the cubic cadmium(II) sulfide(1 1 0) surface in F-43m, cubic (16.5 Å film) was studied in GGA-PBE, where its mean NN distance equals 2.534 Å, its slab thickness d between the centres of the outermost atoms equals 14.99 Å and its minimum nearest-neighbour distance equals 2.486 Å.
Within r²SCAN, a 2D slab of InGaTe$_2$ is found to have a mean NN distance of 2.644 Å, a distance between the outermost atomic planes of 5.263 Å, a cell length a of 7.285 Å, a mean separation ⟨d⟩ between gallium and its 4 closest neighbors of 2.661 Å and a mean separation ⟨d⟩ between indium and its 4 closest neighbors of 2.798 Å.
Within GGA-PBEsol, the monoclinic AuIn$_4$(1 0 0) surface in C2/m, monoclinic (12.1 Å film) is found to have a mean NN distance of 2.882 Å, a slab thickness d between the centres of the outermost atoms of 11.50 Å and a minimum nearest-neighbour distance of 2.747 Å.
the gamma-cuprous bromide(1 1 0) surface in F-43m, cubic (3.9 Å film) was studied in GGA-PBEsol, where its mean NN distance equals 2.343 Å, its slab thickness d between the centres of the outermost atoms equals 2.327 Å and its minimum nearest-neighbour distance equals 2.343 Å.
Within GGA-PBEsol, the monoclinic HfTiSi$_4$(0 0 1) surface in P2/c, monoclinic (6.0 Å film) is found to have a mean NN distance of 2.487 Å, a slab thickness d between the centres of the outermost atoms of 4.909 Å and a minimum nearest-neighbour distance of 2.424 Å.
Within GGA-PBE, the orthorhombic GeSiO$_4$(1 0 0) surface in Cmmm, orthorhombic (9.2 Å film) is found to have a mean NN distance of 1.784 Å, a slab thickness d between the centres of the outermost atoms of 8.646 Å and a minimum nearest-neighbour distance of 1.707 Å.
the (100) K₂PbPCl surface in Cmmm (film thickness 6.5 Å) was studied in r²SCAN, where its mean NN distance equals 2.983 Å, its slab thickness d between the centres of the outermost atoms equals 5.140 Å and its minimum nearest-neighbour distance equals 2.611 Å.
The (100) surface of LiSiNO in Pca21 (13.1 Å film) was studied in GGA-PBE, where its mean NN distance equals 1.709 Å, its slab thickness d between the centres of the outermost atoms equals 11.52 Å and its minimum nearest-neighbour distance equals 1.586 Å.
Within GGA-PBEsol, the MnP-type chromium monophosphide(1 0 0) surface (10.6 Å film) (remark: doubtful) is found to have a mean NN distance of 2.286 Å, a slab thickness d between the centres of the outermost atoms of 9.644 Å and a minimum nearest-neighbour distance of 2.246 Å.
Within GGA-PBEsol, the scheelite zirconium germanate(0 0 1) surface (10.5 Å film) is found to have a mean NN distance of 1.835 Å, a slab thickness d between the centres of the outermost atoms of 9.690 Å and a minimum nearest-neighbour distance of 1.779 Å.
the orthorhombic AgBiS(0 1 0) surface in Pnma, orthorhombic (6.6 Å film) was studied in GGA-PBE, where its mean NN distance equals 2.474 Å, its slab thickness d between the centres of the outermost atoms equals 4.640 Å and its minimum nearest-neighbour distance equals 2.379 Å.
the hexagonal WPb$_2$(0001) surface in P6$_2$22, hexagonal (7.6 Å film) was studied in GGA-PBE, where its mean NN distance equals 2.919 Å, its slab thickness d between the centres of the outermost atoms equals 5.614 Å and its minimum nearest-neighbour distance equals 2.738 Å.